Calculated properties

GGA-PBEsol gives Be at the Fe position in L12 Fe$_3$Ga (with 8.33% beryllium) a density of states within about 0.4 eV of the Fermi level of 0.650 states/eV per atom, a spin polarisation near the Fermi level of -38.60 %, a net spin moment of the cell of 24.08 μB and a largest spin moment on one atom of 2.311 μB. GGA-PBEsol gives Co$_2$NiPt$_2$ intermetallic [Amm2] (remark: doubtful: it relaxed to a cell whose proportions differ from the given one's by over 8%) a density of states within about 0.4 eV of the Fermi level of 1.128 states/eV per atom, a spin polarisation near the Fermi level of -55.30 %, a shear modulus (Hill average) of 112.1 GPa, a Young's modulus (Hill average) of 292.3 GPa, a largest spin moment on one atom of 1.852 μB and an energy of mixing from Co2Pt3 and Co2Ni3 in the I4/mmm structure of 3.361 meV/atom. PET-OMat-S (machine-learned potential) predicts that CsRb3Cu2As2 [Pm] has a shear modulus (Hill average) of 7.61 GPa, a Young's modulus (Hill average) of 19.80 GPa and a Poisson's ratio (Hill average) of 0.301. HSE06 hybrid DFT predicts that Ge at the As position in Ba$_2$Ag$_2$AsSb [P-6m2] (1-in-4 replacement) has a substitution energy of 1.63 eV. SOGGA gives Hf3MnPd2 [P4mm] a density of states within about 0.4 eV of the Fermi level of 0.692 states/eV per atom, a spin polarisation near the Fermi level of -5.44 % and a largest spin moment on one atom of 3.328 μB. PET-OMAD-S (machine-learned potential) predicts that a (110)-oriented Mg$_2$GeSiN$_4$ surface [Pmn2$_1$] (8.4 Å thin film) has a surface energy of 1.59 J/m². r2SCAN+SOC gives the (010) surface of ZrMoSi [Pnma] (5.2 Å film) a computed band gap of 0.00 eV. HSE06 hybrid DFT gives a neutral vacant Al site in Ba$_2$GaAl intermetallic [R3m] (28-atom supercell, elemental reference states) (remark: doubtful: it includes the strain energy of another functional's geometry) a formation energy of 1.70 eV.